RPBE on r2SCAN+rVV10 geometries gives a short-circuited TiN(111)/Hf0.5Zr0.5O2(001)/TiN(111) capacitor with a polar Pca2_1 film and Ti-terminated electrodes (8 cation planes thick, ordered alloy, rock-salt TiN strained to fit the film, abrupt single-domain model, polarization counted from cubic fluorite, with 1/2 O removed and 1/2 F added for each outermost cation at its top interface, at the top electrode) (remark: the same calculation in r2SCAN+rVV10 missed its lab check; includes any change in the interface's bonding) an n-type SBH difference between polarization states (away from minus toward the electrode) of 0.12 eV.
RPBE on r2SCAN+rVV10 geometries gives (001)-oriented polar orthorhombic ZrO2 (space group Pca2_1) between short-circuited (110)-oriented tungsten electrodes (8 cation planes thick, bcc W strained to fit the film, abrupt single-domain model, polarization counted from cubic fluorite, with 1/2 H added for each outermost cation at its top interface, at the top electrode) (remark: the same calculation in r2SCAN+rVV10 missed its lab check; includes any change in the interface's bonding) an n-type SBH difference between polarization states (away from minus toward the electrode) of -0.18 eV.
TASK on r2SCAN+rVV10 geometries predicts that a shorted capacitor of polar (Pca21) Hf0.5Zr0.5O2 (001) between Ta-ended TaN(111) electrodes (8 cation planes thick, ordered alloy, rock-salt TaN strained to fit the film, abrupt single-domain model, polarization counted from cubic fluorite, with 1/2 O removed for each outermost cation at its top interface, at the bottom electrode) (remark: the same calculation in r2SCAN+rVV10 missed its lab check; an electrode reconstructed; includes any change in the interface's bonding) has an n-type SBH difference between polarization states (away from minus toward the electrode) of -0.96 eV.
RPBE on r2SCAN+rVV10 geometries predicts that a w-AlN(0001) capacitor (Pt(111) electrodes, shorted, V = 0) (8 cation planes thick, fcc Pt strained to fit the film, abrupt single-domain model, with 1/3 N added for each outermost cation at its top interface, at the bottom electrode) (remark: the same calculation in r2SCAN+rVV10 missed its lab check; an electrode reconstructed; includes any change in the interface's bonding) has an n-type SBH difference between polarization states (away from minus toward the electrode) of -0.03 eV.
PBEsol with a finer k-mesh on r2SCAN+rVV10 geometries gives (001)-oriented polar orthorhombic HfO2 (space group Pca2_1) between short-circuited (110)-oriented molybdenum electrodes (8 cation planes thick, bcc Mo strained to fit the film, abrupt single-domain model, polarization counted from cubic fluorite, with 1/2 O added for each outermost cation at its top interface, at the top electrode) (remark: the same calculation in r2SCAN+rVV10 missed its lab check; includes any change in the interface's bonding) an n-type SBH difference between polarization states (away from minus toward the electrode) of 0.08 eV.
PBEsol on r2SCAN+rVV10 geometries predicts that a shorted capacitor of polar (Pca21) HfO2 (001) between W-ended WN(0001) electrodes (8 cation planes thick, NiAs-type WN strained to fit the film, abrupt single-domain model, polarization counted from cubic fluorite) (remark: the same calculation in r2SCAN+rVV10 missed its lab check; the electrode is strained by up to 6.7%; includes any change in the interface's bonding) has an n-type SBH difference between polarization states (away from minus toward the electrode) of -0.48 eV.
PBEsol on r2SCAN+rVV10 geometries gives an MFM capacitor at 0 V (ferroelectric: Pca21 ZrO2 (001), both electrodes: Si-terminated CoSi2 (001)) (8 cation planes thick, fluorite-type CoSi2 strained to fit the film, abrupt single-domain model, polarization counted from cubic fluorite) (remark: the same calculation in r2SCAN+rVV10 missed its lab check; includes any change in the interface's bonding) an n-type SBH difference between polarization states (away from minus toward the electrode) of -0.07 eV.
PBEsol on r2SCAN+rVV10 geometries gives a short-circuited metal-ferroelectric-metal capacitor with (001)-oriented Pca21 Hf0.5Zr0.5O2 and TiC(110) electrodes (8 cation planes thick, ordered alloy, rock-salt TiC strained to fit the film, single domain, polarization counted from cubic fluorite) (remark: the same calculation in r2SCAN+rVV10 missed its lab check; an electrode reconstructed; an interface reacted; includes any change in the interface's bonding) an n-type SBH difference between polarization states (away from minus toward the electrode) of 0.51 eV.
r2SCAN+rVV10 predicts that (001)-oriented polar orthorhombic Hf0.5Zr0.5O2 (space group Pca2_1) between short-circuited (110)-oriented molybdenum electrodes (8 cation planes thick, ordered alloy, bcc Mo strained to fit the film, abrupt single-domain model, polarization counted from cubic fluorite, with Sr in place of all the outermost cations and 1 O removed for each outermost cation at its top interface, at the bottom electrode) (remark: this method missed its lab check; includes any change in the interface's bonding) has an n-type SBH difference between polarization states (away from minus toward the electrode) of 0.42 eV and an effective screening length λ of 0.033 angstrom.
LDA on r2SCAN+rVV10 geometries gives a short-circuited VN(111)/HfO2(001)/VN(111) capacitor with a polar Pca2_1 film and N-terminated electrodes (8 cation planes thick, rock-salt VN strained to fit the film, abrupt single-domain model, polarization counted from cubic fluorite) (remark: the same calculation in r2SCAN+rVV10 missed its lab check; an electrode reconstructed; includes any change in the interface's bonding) an n-type SBH difference between polarization states (away from minus toward the electrode) of -1.89 eV.
RPBE on r2SCAN+rVV10 geometries predicts that (001)-oriented polar orthorhombic Hf0.5Zr0.5O2 (space group Pca2_1) between short-circuited (111)-oriented iridium electrodes (8 cation planes thick, ordered alloy, fcc Ir strained to fit the film, abrupt single-domain model, polarization counted from cubic fluorite) (remark: the same calculation in r2SCAN+rVV10 missed its lab check; the electrode is strained by up to 6.7%; includes any change in the interface's bonding) has an n-type SBH difference between polarization states (away from minus toward the electrode) of -0.45 eV.
PBEsol on r2SCAN+rVV10 geometries gives a w-Al0.67Sc0.33N(0001) capacitor (Pt(111) electrodes, shorted, V = 0) (8 cation planes thick, ordered alloy with zigzag chains of the rarer cation, fcc Pt strained to fit the film, abrupt single-domain model, with Sc in place of all the outermost cations at its top interface, at the bottom electrode) (remark: the same calculation in r2SCAN+rVV10 missed its lab check; a band edge may be pinned at the Fermi level; includes any change in the interface's bonding) an n-type SBH difference between polarization states (away from minus toward the electrode) of -0.14 eV.
RPBE on r2SCAN+rVV10 geometries predicts that a shorted capacitor of polar (Pca21) Hf0.5Zr0.5O2 (001) between Al(111) electrodes (8 cation planes thick, ordered alloy, fcc Al strained to fit the film, abrupt single-domain model, polarization counted from cubic fluorite) (remark: the same calculation in r2SCAN+rVV10 missed its lab check; the electrode is strained by up to 6.9%; includes any change in the interface's bonding) has an n-type SBH difference between polarization states (away from minus toward the electrode) of -0.18 eV.
PBEsol on r2SCAN+rVV10 geometries predicts that a shorted capacitor of wurtzite Al0.67Sc0.33N (0001) between Mo(110) electrodes (8 cation planes thick, ordered alloy with zigzag chains of the rarer cation, bcc Mo strained to fit the film, abrupt single-domain model, with Ta in place of the metal of the electrode's first plane at its top interface, at the bottom electrode) (remark: the same calculation in r2SCAN+rVV10 missed its lab check; includes any change in the interface's bonding) has an n-type SBH difference between polarization states (away from minus toward the electrode) of -0.39 eV.
spin-polarized r2SCAN+rVV10 on geometries relaxed without spin gives a shorted capacitor of tetragonal (P4mm) PbTiO3 (001) between Cu(001) electrodes (17 cation planes thick, ending in TiO2, fcc Cu strained to fit the film, abrupt single-domain model) (remark: the same calculation in r2SCAN+rVV10 missed its lab check; the electrode is strained by up to 8.7%; carriers spilled into the film in r2SCAN+rVV10, so barriers and fields reflect a pinned band edge, not the interface; includes any change in the interface's bonding) an n-type SBH difference between polarization states (away from minus toward the electrode) of 1.00 eV.
PBEsol with a finer k-mesh on r2SCAN+rVV10 geometries predicts that a zero-bias junction of w-ZnO(0001) with Ta-terminated TaC(111) on both sides (8 cation planes thick, rock-salt TaC strained to fit the film, single domain) (remark: the same calculation in r2SCAN+rVV10 missed its lab check; an interface reacted; sensitive to the k-mesh; carriers spilled into the film in r2SCAN+rVV10, so barriers and fields reflect a pinned band edge, not the interface; includes any change in the interface's bonding) has an n-type SBH difference between polarization states (away from minus toward the electrode) of -0.94 eV.